Calculated properties

Compound; System; Method; Remark; Ionization energy (adiabatic) [eV]
gaseous CuF; name: copper monofluoride; PBE0-D3(BJ)//ωB97X-D3(BJ); "not checked against measurements; the double hybrid and the other functionals disagree"; 10.27